Computed values

Li2TiO3 (C2/c), -0.8% biaxial strain in the (001) plane | PBE | electron band mass: 1.01 m_e
ordered HfS1.75Se0.25 (P3m1, trigonal), -1.5% biaxial strain in the (0001) plane | r²SCAN+rVV10 | electron band mass: 0.50 m_e
LaSb5O12 (R-3m, rhombohedral), +2.4% biaxial strain in the (0001) plane, other dimensions held | PBEsol (remark: doubtful) | electron band mass: 1.45 m_e
InB3N4 (Imm2) | r2SCAN | electron band mass: 1.02 m_e
Sr2HfPbO6 (P4/mmm, tetragonal) | PBEsol | electron band mass: 0.22 m_e
InGaAl2N4 (P-42m, tetragonal) | GLLB-SC | electron band mass: 0.23 m_e
Ba2ZrPbO6 (Fm-3m, cubic) | WC | electron band mass: 0.37 m_e
CaPbHf2O6 (Amm2, orthorhombic) | r2SCAN | electron band mass: 0.77 m_e